DFT results

formula; symmetry; case; method; remark; result
gaseous Ru(CO)2; -; name: dicarbonylruthenium; ωB97M-V//ωB97X-D3(BJ); -; ground-state 2S + 1 value 1
slab model of the orthorhombic Pca21 ZrO₂ (011) surface (free-standing, 8 cation layers); -; ε_biaxial = +3%, bare slab, polar axis ∥ [001], +/− faces defined by as-cut P; r²SCAN+rVV10; "not checked against measurements; the film left that phase as it relaxed, and what it became depends on the search"; "mean nearest-neighbor cation–anion distance in cation layer 1 from the polarization's positive face 2.124 angstrom; mean nearest-neighbor cation–anion distance in cation layer 2 from the polarization's positive face 2.145 angstrom; mean nearest-neighbor cation–anion distance in cation layer 3 from the polarization's positive face 2.119 angstrom; mean nearest-neighbor cation–anion distance in cation layer 4 from the polarization's positive face 2.128 angstrom; mean nearest-neighbor cation–anion distance in cation layer 5 from the polarization's positive face 2.128 angstrom; mean nearest-neighbor cation–anion distance in cation layer 6 from the polarization's positive face 2.119 angstrom"
amorphous hydrogenated silicon carbonitride (a-SiCN:H) containing 39 at.% hydrogen (Si₃₆N₂₂C₂₈H₅₄ model); -; reaction Si-C + CH3OH → Si-OCH3 + H-C of one molecule with one Si-C bond, at the saddle point for one representative bond, initial d(Si–C) = 1.89 Å, attacked Si bound to 3 N + 1 C, leaving C to 2 H + 2 Si, initial angles to the bond at C = 107°, 110°, 115°; r²SCAN+rVV10; the glass is a bond-switching model; "net Bader charge of the silicon atom under attack 2.99 e; Bader charge of the leaving carbon -1.25 e; partial charge (Bader) on the molecule's O -1.30 e; q_Bader(transferred H) 0.46 e"
H/Si(001)-(2×1), H-covered everywhere but the reaction site; -; "reaction AsH2* + H* → AsH* + H2(g) (elimination from an adsorbed fragment; the group's H leaves with the other site's H) at neighbouring atoms of two dimers in one row (Si-AsH2 and Si-H), lateral cell area of 2.36 nm²"; rev-vdW-DF2//r²SCAN+rVV10; not checked against measurements; best-site reaction energy, products separated 1.07 eV
Cl on O's site in a stack of orthorhombic Hf0.5Zr0.5O2 between W(001) electrodes with 6.0 more O per nm²; -; at interface 1, 1.5 Å away from the last atomic plane of the electrode, bonded to 1×W and 2×Zr, 7.5×10¹³ cm⁻²; r2SCAN meta-GGA; "one site in one model; the defect moves or rebonds away from this site; only its sign was checked against measurements"; ΔΦ_e, positive for increasing effective work function -0.01 eV
RuSi; Pm-3m; interstitial F, most stable site, F next to 1 Si, host Si displaced off the lattice sites; r2SCAN meta-GGA; -; "closest F-Si contact 1.58 angstrom; off-centre distance of fluorine from the closest ideal silicon site (vacated) 0.75 angstrom"
silanol-terminated SiO₂(101) in the α-cristobalite structure, α_OH = 4.9 OH/nm² (single silanols only); -; reaction O-H* + HfCp(NMe2)3 → O-Hf(NMe2)3* + CpH (first ligand exchange), lateral cell area of 1.63 nm²; r²SCAN+rVV10; "not checked against measurements; includes a rearrangement after desorption; other bonds change too"; energy of desorption of the gaseous product -0.61 eV
Ru_i in amorphous Ti₃₇Al₂₇C₃₆; -; seeded in the largest open-volume sites and relaxed, site-averaged; r2SCAN meta-GGA; "this method missed its lab check; a learned potential made the glass; the glass settled further at some sites; single hops understate the barrier to diffusion"; "lowest hopping barrier (single jump) 1.00 eV; solution energy at the saddle point of the lowest-barrier hop, relative to bulk Ru 0.00 eV"
atomic H adsorbed on Ir(111) precovered with 1.9 (MeCp) per nm²; -; lateral cell area: 1.61 nm²; rev-vdW-DF2; "this method missed its lab check on clean surfaces; the clean surface's cell may differ in width"; weakening of adsorption relative to the clean surface (positive if weaker) 0.06 eV
the gas-phase reaction Hf(NMe2)3(StBu) → Hf(NMe2)3 + StBu; -; -; r²SCAN-D4//PBE0-D3(BJ); not checked against measurements; bond strength as the dissociation enthalpy at T = 298 K 384.8 kJ mol⁻¹
RhAl; #221; oxygen interstitial migration; RPBE on rescaled r²SCAN geometries; not checked against measurements; "classical energy barrier to three-dimensional migration (no ZPE) 0.32 eV; migration energy E_m for three-dimensional diffusion including r2SCAN ZPE 0.31 eV"
Al₂O₃ (amorphous, 7.2 surface OH per nm²); -; C atom (bonded to 2 H, C and Ru) of intact adsorbed RuCpEt(CO)2, adsorbed at an areal density of 0.90/nm²; HSE06 ΔSCF on r²SCAN+rVV10 geometries; "its lab check passed, but had no case like this; one small patch, and a learned potential made the glass; the surface is metastable, as it has a lower form"; C 1s XPS peak position on a binding-energy scale zeroed at the adsorbate-free surface's vacuum level and calibrated with one measured line 289.29 eV